Calculations on ion-pair production in the gas phase (e + ZnCl2(CO) → ZnCl(CO)⁺ + Cl⁻ + e) with r²SCAN-D4//ωB97X-D3(BJ) (remark: not checked against measurements) yield an Eth (thermochemical, 0 K) of 8.05 eV.
Calculations on the reaction MgI(OH)(g) + e⁻ → Mg(OH)(g) + I⁻(g) with r²SCAN-D4//ωB97X-D3(BJ) (remark: not checked against measurements) yield an Eth (thermochemical, 0 K) of 0.40 eV.
With PBE0-D3(BJ)//ωB97X-D3(BJ), we obtain for the gas-phase dissociative ionization e⁻ + Ta(NtBu)Cl → Ta(NtBu) + Cl⁺ + 2 e⁻ (remark: not checked against measurements) an Eth (thermochemical, 0 K) of 17.59 eV.
Calculations on the gas-phase ion-pair formation e⁻ + GeH2(vinyl) → GeH2⁻ + C2H3⁺ + e⁻ with r²SCAN-D4//ωB97X-D3(BJ) (remark: not checked against measurements) yield an Eth (thermochemical, 0 K) of 10.07 eV.